Simulation summary

MgPb<sub>3</sub> (Pm-3m, No. 221) by PBEsol → mass density 9.594 g cm⁻³, mean distance to the closest neighbouring atom 3.406 Å, a 4.817 Å, average Pb-site bond length (12 nearest neighbors) 3.406 Å
Ag<sub>2</sub>CdLi (Fm-3m, No. 225) by PBE → mass density 7.692 g cm⁻³, mean distance to the closest neighbouring atom 2.864 Å, a 6.614 Å, average Cd-site bond length (8 nearest neighbors) 2.864 Å
Al<sub>2</sub>NP (P3m1, No. 156) by r2SCAN → mass density 2.741 g cm⁻³, mean distance to the closest neighbouring atom 2.024 Å, a 3.467 Å, c 5.760 Å, mean first-shell distance ⟨R⟩ for the Al site 2.087 Å
CrMoSb<sub>4</sub> (P2/m, No. 10) by PBEsol → mass density 7.820 g cm⁻³, mean distance to the closest neighbouring atom 2.685 Å, a 6.074 Å, b 3.219 Å, c 6.897 Å, β (conventional cell) 90.29 deg
Au4InSb (R3) by PBEsol → mass density 14.42 g cm⁻³, mean distance to the closest neighbouring atom 2.818 Å, a 5.523 Å, c 13.39 Å, average Sb-site bond length (16 nearest neighbors) 3.273 Å
CSTl<sub>2</sub>V (P-6m2, No. 187), AFM stacking of FM (0001) layers by LDA → mass density 8.934 g cm⁻³, mean distance to the closest neighbouring atom 2.423 Å
Br<sub>3</sub>Cs<sub>4</sub>PSn (P-6m2, No. 187) by PBE → mass density 3.264 g cm⁻³, mean distance to the closest neighbouring atom 3.388 Å, a 10.55 Å, c 4.856 Å, average Br-site bond length (6 nearest neighbors) 3.791 Å
AsB (P6<sub>3</sub>/mmc, No. 194) by rev-vdW-DF2 → mass density 3.886 g cm⁻³, mean distance to the closest neighbouring atom 1.948 Å, a 3.375 Å, average As-site bond length (3 nearest neighbors) 1.948 Å; vs expt.: AsB (zincblende, F-43m): density 5.22 g/cm³ (300 K)
Cd<sub>5</sub>MgTe<sub>6</sub> (P3m1, No. 156) by PBEsol → mass density 5.493 g cm⁻³, mean distance to the closest neighbouring atom 2.805 Å, a 4.581 Å, c 22.49 Å, average Te-site bond length (4 nearest neighbors) 2.807 Å
NiSb<sub>2</sub>Tl (P-4m2, No. 115) by PBEsol → mass density 7.386 g cm⁻³, mean distance to the closest neighbouring atom 2.555 Å, a 4.526 Å, c 5.559 Å, average Ni-site bond length (4 nearest neighbors) 2.412 Å
cubic perovskite BaNbO<sub>3</sub> (Pm-3m, No. 221), (001) biaxial strain, ε = -3% by PBEsol → mass density 7.100 g cm⁻³, mean distance to the closest neighbouring atom 2.162 Å, shortest Nb–neighbor distance in the first coordination shell 1.978 Å, first-shell Nb bond distance (max.) 2.078 Å, strain along the (001) plane normal 1.897 %
CsFGeI<sub>2</sub> (Pm, No. 6) by PBEsol → mass density 4.351 g cm⁻³, mean distance to the closest neighbouring atom 2.669 Å, a 5.966 Å, b 7.899 Å, c 7.768 Å, β (conventional cell) 94.20 deg